According to rev-vdW-DF2, MoSSe (space group P-6m2) has a cell length a of 3.233 angstrom and a c lattice constant of 12.67 angstrom. According to r²SCAN+D3(BJ), the neutral v_P defect in 3C-gallium phosphide (32-atom cell) has a net spin magnetisation per cell of 0.998 μ_B and a largest on-site spin moment of 0.065 μ_B.